First-principles data

compound, space group, case, method, remark, result
ordered MoS0.25Se1.75, Pm, "neutral Se vacancy (site 2 of 7), 24-atom host supercell, chemical potentials taken from the elemental phases", DFT (PBEsol), doubtful: it includes the strain energy of another functional's geometry, formation enthalpy 2.98 eV
Mn3Sn(0001), P6_3/mmc, 6.5 Å slab, r2SCAN meta-GGA, doubtful: it includes the strain energy of another functional's geometry, surface energy γ 0.62 J/m²
BeO, P42/mnm, "(001) surface, 6.7 Å film", RPBE+D3, doubtful: it includes the strain energy of another functional's geometry, surface energy γ 2.47 J/m²
ordered Ga0.6Al0.4As0.4Sb0.6, R3m, -, DFT (PBE), without LO-TO splitting, highest phonon wavenumber at q = 0 (without LO–TO splitting) 340 cm⁻¹
Li3PS4, I-42m, "(100) surface, 5.5 Å film", PW91, doubtful: it includes the strain energy of another functional's geometry, surface energy γ 0.51 J/m²
hexagonal InGaO3, P63/mmc, "(10-10) surface, 11.4 Å film", DFT (PBEsol), -, surface energy γ 1.11 J/m²
TiTaCN, R3m, "neutral Ta vacancy, 28-atom host supercell", DFT (PBEsol), -, mean density of states in a window of roughly ±0.4 eV centred on EF 0.272 states/eV per atom
ordered Na0.5Li0.5NbO3, R3, -, DFT (PBE), -, "ω_max(Γ) of the simulation cell 866.5 cm⁻¹; E_mix (ref. LiNbO3 and NaNbO3, both R3c) 15.55 meV per atom"